Calculated properties

W4Ti3 (Fmm2) / GGA-PBEsol / lowest optical-branch frequency at the BZ center (negative for an imaginary mode): 16.00 cm-1
Sc2La2Sb2P (I4/mmm) / PET-OMat-S (machine-learned potential) / lowest optical-branch frequency at the BZ center (negative for an imaginary mode): 58.98 cm-1
YGeS (I4/mmm) / GGA-PBEsol / lowest optical-branch frequency at the BZ center (negative for an imaginary mode): 72.22 cm-1
InZrSc2 (I4/mmm) / GGA-PBEsol / lowest optical-branch frequency at the BZ center (negative for an imaginary mode): 131.2 cm-1
InCsBr3 (P-1) / GGA-PBEsol / lowest optical-branch frequency at the BZ center (negative for an imaginary mode): 24.49 cm-1
CuZr6As2 (P-62m) / PET-OMAD-S (machine-learned potential) / lowest optical-branch frequency at the BZ center (negative for an imaginary mode): 110.3 cm-1
Pt4Rh3Ru2 (C2/m) / PET-MAD-S 1.6 (machine-learned potential) / lowest optical-branch frequency at the BZ center (negative for an imaginary mode): 105.5 cm-1
Ni3Ge2 (Pmma) / GGA-PBEsol / lowest optical-branch frequency at the BZ center (negative for an imaginary mode): 61.83 cm-1